Computed values

| Compound | Space group | System | Method | Remark | Total magnetic moment per atom [μB per atom] | experiment |
|---|---|---|---|---|---|---|
| FeNiO2 | Fd-3m | - | PW91 | not the ground state | 1.04 | - |
| bcc cobalt | - | - | GGA-PBE | - | 1.72 | saturation moment per atom 1.41 μB (bcc) |
| CoPt2Cu | P-6m2 | - | GGA-PBEsol | - | 0.59 | - |
| Zn4VN4 | P-43m | - | WC | - | 0.10 | - |
| CoNi7Al8 | Pmmm | biaxially strained by -0.5% in the (001) plane | GGA-PBE | - | 0.04 | - |
| trirutile Cr2WO6 | - | - | PBE+U | - | 0.67 | - |
| Heusler ZnCo2Ge | - | - | GGA-PBE | - | 0.09 | - |
| InVSe4 | P2_1/c | FM state | WC | - | 0.25 | - |
| Zr3NiSi3 | C2/m | - | GGA-PBE | - | 0.00 | - |
| Nb2TiVSe8 | C2/m | biaxially strained by +1.5% in the (001) plane | HSEsol | - | 0.21 | - |
| KTiSe2 | R3m | biaxially strained by -3% in the (0001) plane | DFT-LDA | - | 0.00 | - |
| copper cobalt tin selenide (Cu2CoSnSe4) | Fmm2 | - | HSEsol | - | 0.00 | - |
| HfTi2VO8 | Imm2 | - | DFT-LDA | - | 0.08 | - |
| Bi2FeAlO6 | R3 | - | vdW-DF-cx | not the ground state | 0.50 | - |
| Fe5Ni | Cmmm | uniaxial strain ε = +1% along [100] | r²SCAN | - | 2.28 | - |
| Na2VF6 | C2/m | - | GGA-PBE | - | 0.11 | - |
| Mn2AgZn | P4/mmm | - | GGA-PBEsol | - | 0.00 | - |
| La2TiFeO6 | Fm-3m | - | DFT-LDA | - | 0.39 | - |
| NiAs-type chromium monotelluride | - | - | SCAN | - | 2.00 | saturation moment per atom 1.2 μB (hexagonal pyrrhotite structure, 0 K) |
| FeCo3 | P4/mmm | +2% (100) biaxial strain, out-of-plane dimension fixed | GGA-PBE | - | 1.92 | - |
| CoAu2Ag | C2/m | uniaxial strain ε = +0.8% along [100] | revPBE | - | 0.45 | - |
| GdB6 | Pm-3m | - | DFT-LDA | - | 1.02 | - |
| CrFe4B2Si | I4/mcm | P = 10 GPa | GGA-PBEsol | - | 0.59 | - |
| GdYTe2 | P-6m2 | - | GGA-PBEsol | - | 2.09 | - |
| PdMnSb | I-4m2 | - | LAK | not the ground state | 0.00 | PdMnSb (C1b, F-43m): saturation moment per atom 1.32 μB |
| RuNbO4 | I-4m2 | - | GGA-PBEsol | doubtful | 0.06 | - |
| Cr3NbN4 | P4/mmm | - | revPBE | - | 1.01 | - |
| ZrFe4Si2 | P42/mnm | - | GGA-PBE | - | 0.52 | - |
| CaMn3O7 | R-3 | - | PBE+U | - | 0.82 | - |
| MgMnSeTe | Pm | - | GGA-PBE | - | 0.00 | - |
| manganese monosulfide (MnS) | I-4m2 | - | HSE | - | 0.00 | - |
| Fe2Co3Pt3 | P4mm | uniaxial strain ε = +0.5% along [100] | GGA-PBEsol | - | 1.45 | - |